Computed values

reaction Co(Me-amd)2* → Co(CH3NC(CH3)NCH2)(Me-amd)* + H* on Co(0001), Me-amd: N,N'-dimethylacetamidinate / harmonic transition-state theory on r2SCAN+rVV10//rev-vdW-DF2 (remark: the same calculation in rev-vdW-DF2 missed its lab check on barriers; its magnetic state may differ from rev-vdW-DF2's; may be bound too weakly, as this method favours another spin) / log10 of the rate constant of the forward reaction in s⁻¹ at 200 °C: 5.6 / log10 of the rate constant of the forward reaction in s⁻¹ at 300 °C: 6.8 / log10 of the rate constant of the forward reaction in s⁻¹ at 400 °C: 7.7 / log10 of the backward rate constant in site⁻¹ s⁻¹ at 300 °C and unit coverages: 7.2 / log10 of the reactive sticking probability at 300 °C: 0.0
amorphous HfO2 with 6.7 OH per nm², after replacing 1.7 OH per nm² by Cl, reaction OH(surface) + HCl(g) → Cl(surface) + H2O(g), 1.20 nm² cell / RPBE//r2SCAN+rVV10 (remark: not checked against measurements; a rebuilt layer, which a real surface needn't reach; one patch of a glass that a learned potential made) / average reaction energy from zero to this coverage: -0.51 eV / mean reaction energy between 0.8 nm⁻² and this coverage: -0.37 eV